1. reactant-complex minimum on the gas-phase potential energy surface for the protolysis MoBr4 + CH3CH(CH3)OH → Mo(CH3CH(CH3)O)Br3 + HBr, triplet: ωB97X-D3(BJ) length of the Mo–Br bond that is cleaved in the reaction 2.40 angstrom, MBO(Mo–Br) for the bond broken during the reaction 1.05, length of the H–O bond that is cleaved in the reaction 0.97 angstrom, MBO(H–O) for the bond broken during the reaction 0.94, d(Mo–O) for the bond formed by the reaction 2.23 angstrom, Mayer bond order of the new Mo–O bond made by the reaction 0.25
2. prereaction complex for gas-phase formation of Mo(NH2NH)Br3 and HBr from MoBr4 and N2H4 by protonolysis, triplet: ωB97X-D3(BJ) length of the Mo–Br bond that is cleaved in the reaction 2.40 angstrom, MBO(Mo–Br) for the bond broken during the reaction 1.07, length of the H–N bond that is cleaved in the reaction 1.02 angstrom, MBO(H–N) for the bond broken during the reaction 0.98, d(Mo–N) for the bond formed by the reaction 2.26 angstrom, Mayer bond order of the new Mo–N bond made by the reaction 0.50